Computed values

Ge3Si4Sn (Cm, #8) by r2SCAN -> mean distance from Si to its 4 nearest neighbours 2.407 Å, mean distance from Sn to its 4 nearest neighbours 2.594 Å
barium orthosilicate (P21/m, #11) by HSE06 -> mean distance from Si to its 4 nearest neighbours 1.636 Å
SiSn (P21, #4) by HSE06 -> mean distance from Si to its 4 nearest neighbours 2.553 Å, mean distance from Sn to its 4 nearest neighbours 2.701 Å
GeMg2O8SiZn2 (Cm, #8) by r2SCAN -> mean distance from Si to its 4 nearest neighbours 1.647 Å, mean distance from Ge to its 4 nearest neighbours 1.782 Å